DFT results

[ωB97M-V/C-PCM//B3LYP-D4] the aqueous cleavage of the Si-C bond of Si(OSiH3)3-CH3 (a cluster model of a low-k organosilicate) by HF, 3 further explicit waters, etchant at 1 mol/L, direct path with no adduct (remark: this method missed its lab check; the change with temperature is unreliable): log10 of the per-bond transition state theory rate in s⁻¹ at 80 °C in 1 M etchant = -15.7
[r2SCAN-D4/SMD//B3LYP-D4] the aqueous cleavage of the Si-N bond of Si(NH2)3-NHSiH3 (a cluster model of silicon nitride) by H2O2 (keeping its O-O bond), 3 further explicit waters, etchant at 1 mol/L, associative path (remark: this method missed its lab check; the change with temperature is unreliable; ωB97M-V's Si-N barriers are far below those from measured etch rates): log10 of the per-bond transition state theory rate in s⁻¹ at 80 °C in 1 M etchant = 4.8
[ωB97M-V/C-PCM//B3LYP-D4] aqueous cleavage of the Si-O bond of Si(OH)2-O in the ring Si(OH)2O(SiH2O)4 (a cluster model of SiO2) by water, in neat water with 3 additional explicit waters, associative route (remark: this method missed its lab check; the change with temperature is unreliable): per-bond log10 TST rate (rate in s⁻¹) in water alone at T = 80 °C = -2.1, per-bond log10 TST rate (rate in s⁻¹) in water alone at T = 160 °C = -1.2
[r2SCAN-D4/SMD//B3LYP-D4] the aqueous cleavage of the Si-O bond of Si(NH2)3-OSiH3 (a cluster model of silicon oxynitride) by F⁻, 3 further explicit waters, etchant at 1 mol/L, associative path (remark: this method missed its lab check; the change with temperature is unreliable): log10 of the per-bond transition state theory rate in s⁻¹ at 80 °C in 1 M etchant = 2.3
[LC-ωPBE-D3(BJ)/SMD//B3LYP-D4] the aqueous oxidation of the Al-Sb bond of Al(OH)2(H2O)-SbH2 (a cluster model of AlSb) by H2O2, 3 further explicit waters, etchant at 1 mol/L, multistep oxidation (remark: this method missed its lab check; the change with temperature is unreliable; the metal has fewer neighbors than in many solids, so may react far more easily than its film; the metal may hold too few waters; ωB97M-V's barriers on metals are below measured ones): log10 of the per-bond transition state theory rate in s⁻¹ at 80 °C in 1 M etchant = 1.6
[LC-ωPBE-D3(BJ)/SMD//B3LYP-D4] the aqueous cleavage of the Ti-N bond of Ti(OH)3-NHTi(OH)3 (a cluster model of the oxidised surface of a nitride of Ti) by HF, 3 further explicit waters, etchant at 1 mol/L, a path on which the metal first binds the new group (remark: this method missed its lab check; the change with temperature is unreliable; the metal has fewer neighbors than in many solids, so may react far more easily than its film; the metal may hold too few waters; ωB97M-V's barriers on metals are below measured ones; forms with a further bridge, which can be much lower, were left out): log10 of the per-bond transition state theory rate in s⁻¹ at 80 °C in 1 M etchant = 9.4
[r2SCAN-D4/SMD//B3LYP-D4] reaction in which HF2⁻ cleaves the Sn–N bond of Sn(OH)3-NHSn(OH)3, a model fragment of an oxidised tin nitride surface, in an aqueous medium, with 3 extra explicit water molecules and 1 M etchant, route where the new group first attaches to the metal (remark: this method missed its lab check; the change with temperature is unreliable; the metal has fewer neighbors than in many solids, so may react far more easily than its film; the metal may hold too few waters; ωB97M-V's barriers on metals are below measured ones; forms with a further bridge, which can be much lower, were left out): log10 of the per-bond transition state theory rate in s⁻¹ at 80 °C in 1 M etchant = 3.9
[LC-ωPBE-D3(BJ)/SMD//B3LYP-D4] the aqueous oxidation of the Si-H bond of Si(BH3⁻)(SiH3)(OH)-H (a cluster model of silicon with boron) by H2O2, 3 further explicit waters, etchant at 1 mol/L, one-step oxidation (remark: this method missed its lab check; the change with temperature is unreliable; B3LYP-D4 and ωB97M-V disagree, so the saddle may be misplaced): log10 of the per-bond transition state theory rate in s⁻¹ at 80 °C in 1 M etchant = -13.1